DFT results

Crystal; Space group; System; Method; Remark; Result
Bi3SbTe6; R-3m; interstitial K, an ordered alloy, with the pure elements as reservoirs; rev-vdW-DF2 with HSE06 band edges; "a lower state may be missing; not converged with the cell's size; not checked against measurements"; "defect formation energy with EF halfway between the VBM and CBM -0.48 eV; q minimizing the formation energy E_f(q) at EF = Eg/2 above the VBM 1 e"
α-GeSe; Pnma; Cd on Ge's site, with the pure elements as reservoirs; rev-vdW-DF2 with HSE06 band edges; not checked against measurements; "defect formation energy with EF halfway between the VBM and CBM 0.10 eV; q minimizing the formation energy E_f(q) at EF = Eg/2 above the VBM 0.00 e"
gallium aluminum arsenide Ga7AlAs8; F-43m; As-site Bi, ordered alloy, 16e site, 4 Ga neighbours at a mean 2.46 Å, pure elements as reservoirs; HSE06; not checked against measurements; "defect formation energy with EF halfway between the VBM and CBM 1.33 eV; q minimizing the formation energy E_f(q) at EF = Eg/2 above the VBM 0.00 e; formation energy at the VBM for charge state 0 1.33 eV"
magnesium cadmium telluride Mg3CdTe4; P-43m; Cd-site Fe, chemically ordered alloy, elemental reservoirs (Δμi = 0 for all species); r²SCAN+rVV10 with HSE06 band edges; not checked against measurements; "defect formation energy with EF halfway between the VBM and CBM 1.40 eV; q minimizing the formation energy E_f(q) at EF = Eg/2 above the VBM 0.00 e"
ScAl7N8; Cm; interstitial Li, an ordered alloy, with the pure elements as reservoirs; r²SCAN with HSE06 band edges; "a lower state may be missing; not checked against measurements"; "defect formation energy with EF halfway between the VBM and CBM 0.59 eV; q minimizing the formation energy E_f(q) at EF = Eg/2 above the VBM 1 e"
Al8SbAs7; F-43m; interstitial Ta atom, chemically ordered alloy, elemental reservoirs (Δμi = 0 for all species); r²SCAN with HSE06 band edges; "a lower state may be missing; not checked against measurements"; "defect formation energy with EF halfway between the VBM and CBM 3.25 eV; q minimizing the formation energy E_f(q) at EF = Eg/2 above the VBM 2 e"
Si2CN4; Aea2; C-site In, Δμi = 0 for all elements, relative to the elemental phases; HSE06; not checked against measurements; "defect formation energy with EF halfway between the VBM and CBM 4.19 eV; q minimizing the formation energy E_f(q) at EF = Eg/2 above the VBM -1 e; formation energy at the VBM for charge state +2 2.97 eV; formation energy at the VBM for charge state +1 3.91 eV; formation energy at the VBM for charge state 0 5.46 eV; formation energy at the VBM for charge state -1 7.08 eV"
wurtzite InN; -; interstitial K atom, Δμi = 0 for all elements, relative to the elemental phases; r²SCAN with HSE06 band edges; "an unsure finite-size correction; a lower state may be missing; not checked against measurements"; "defect formation energy with EF halfway between the VBM and CBM 2.79 eV; q minimizing the formation energy E_f(q) at EF = Eg/2 above the VBM 1 e"
magnesium zinc selenide MgZn3Se4; P-43m; Mg-site Cu, chemically ordered alloy, elemental reservoirs (Δμi = 0 for all species); HSE06; not checked against measurements; "defect formation energy with EF halfway between the VBM and CBM 2.43 eV; q minimizing the formation energy E_f(q) at EF = Eg/2 above the VBM -1 e; formation energy at the VBM for charge state +1 2.82 eV; formation energy at the VBM for charge state 0 2.88 eV; formation energy at the VBM for charge state -1 3.75 eV"
cristobalite-like GeSe2; I-42d; interstitial Mo atom, Δμi = 0 for all elements, relative to the elemental phases; r²SCAN+rVV10 with HSE06 band edges; "a lower state may be missing; not checked against measurements"; "defect formation energy with EF halfway between the VBM and CBM 1.88 eV; q minimizing the formation energy E_f(q) at EF = Eg/2 above the VBM 1 e"
rhombohedral BaTiO3; -; Ba-site La, Δμi = 0 for all elements, relative to the elemental phases; r²SCAN with HSE06 band edges; not checked against measurements; "defect formation energy with EF halfway between the VBM and CBM -2.46 eV; q minimizing the formation energy E_f(q) at EF = Eg/2 above the VBM 1 e"
monoclinic As2Se3; P21/c; Co on As's site, on the 4e site with 3 Se neighbours at a mean 2.42 Å, with the pure elements as reservoirs; HSE06; "a hybrid suits this metal reservoir poorly; not checked against measurements"; "defect formation energy with EF halfway between the VBM and CBM -0.35 eV; q minimizing the formation energy E_f(q) at EF = Eg/2 above the VBM -1 e; formation energy at the VBM for charge state +2 -0.32 eV; formation energy at the VBM for charge state 0 0.23 eV; formation energy at the VBM for charge state -1 0.67 eV"
normal spinel MgAl2O4; -; interstitial Pd atom, Δμi = 0 for all elements, relative to the elemental phases; rev-vdW-DF2 with HSE06 band edges; "a lower state may be missing; not checked against measurements"; "defect formation energy with EF halfway between the VBM and CBM 7.37 eV; q minimizing the formation energy E_f(q) at EF = Eg/2 above the VBM 1 e"
cubic Dy2O3; -; Dy-site Ta, 24d Wyckoff site, 6-fold oxygen coordination, average distance 2.28 Å, chemical potentials equal to those of the pure elements; rev-vdW-DF2 with HSE06 band edges; "the guest's 4f shell is frozen; not checked against measurements"; defect formation energy with EF halfway between the VBM and CBM 0.89 eV
gallium aluminum antimonide GaAlSb2; P-4m2; interstitial Cl atom, chemically ordered alloy, elemental reservoirs (Δμi = 0 for all species); r²SCAN+rVV10 with HSE06 band edges; "a lower state may be missing; not checked against measurements"; "defect formation energy with EF halfway between the VBM and CBM 0.38 eV; q minimizing the formation energy E_f(q) at EF = Eg/2 above the VBM -1 e"
YAl3N4; Cm; Er on Al's site, an ordered alloy, on the 2a site with 4 N neighbours at a mean 1.96 Å, with the pure elements as reservoirs; rev-vdW-DF2 with HSE06 band edges; "the guest's 4f shell is frozen; not checked against measurements"; "defect formation energy with EF halfway between the VBM and CBM -0.15 eV; q minimizing the formation energy E_f(q) at EF = Eg/2 above the VBM 0.00 e"
zircon (ZrSiO4); -; Zr-site Pb, Δμi = 0 for all elements, relative to the elemental phases; HSE06; "a hybrid suits this metal reservoir poorly; not checked against measurements"; "defect formation energy with EF halfway between the VBM and CBM 9.49 eV; q minimizing the formation energy E_f(q) at EF = Eg/2 above the VBM 0.00 e; formation energy at the VBM for charge state 0 9.49 eV; formation energy at the VBM for charge state -1 12.98 eV; formation energy at the VBM for charge state -2 16.47 eV"
cubic CaF2; -; Ca-site Re, Δμi = 0 for all elements, relative to the elemental phases; r²SCAN with HSE06 band edges; not checked against measurements; "defect formation energy with EF halfway between the VBM and CBM 9.55 eV; q minimizing the formation energy E_f(q) at EF = Eg/2 above the VBM 1 e"
zincblende BP; -; interstitial Pd atom, Δμi = 0 for all elements, relative to the elemental phases; rev-vdW-DF2 with HSE06 band edges; "a lower state may be missing; not checked against measurements"; "defect formation energy with EF halfway between the VBM and CBM 5.59 eV; q minimizing the formation energy E_f(q) at EF = Eg/2 above the VBM 0.00 e"
rhombohedral YOF; R-3m; Sc on Y's site, with the pure elements as reservoirs; rev-vdW-DF2 with HSE06 band edges; not checked against measurements; "defect formation energy with EF halfway between the VBM and CBM 0.74 eV; q minimizing the formation energy E_f(q) at EF = Eg/2 above the VBM 0.00 e"
rhombohedral Bi2Se3; -; Bi-site Zr, Δμi = 0 for all elements, relative to the elemental phases; r²SCAN+rVV10 with HSE06 band edges; not checked against measurements; "defect formation energy with EF halfway between the VBM and CBM -3.20 eV; q minimizing the formation energy E_f(q) at EF = Eg/2 above the VBM 1 e"
rutile GeO2; P42/mnm; Ge-site Er, Δμi = 0 for all elements, relative to the elemental phases; HSE06; "the guest's 4f shell is frozen; not checked against measurements"; "defect formation energy with EF halfway between the VBM and CBM -1.83 eV; q minimizing the formation energy E_f(q) at EF = Eg/2 above the VBM -1 e; formation energy at the VBM for charge state 0 -0.26 eV; formation energy at the VBM for charge state -1 0.06 eV"
MgZnO2; Pmc21; Nb on Mg's site, an ordered alloy, with the pure elements as reservoirs; rev-vdW-DF2 with HSE06 band edges; "an unsure finite-size correction; not checked against measurements"; "defect formation energy with EF halfway between the VBM and CBM 0.02 eV; q minimizing the formation energy E_f(q) at EF = Eg/2 above the VBM 3 e"
InAlP2; P-4m2; Ag on In's site, with the pure elements as reservoirs; r²SCAN with HSE06 band edges + a polaron self-interaction correction; not checked against measurements; "defect formation energy with EF halfway between the VBM and CBM 2.19 eV; q minimizing the formation energy E_f(q) at EF = Eg/2 above the VBM -1 e"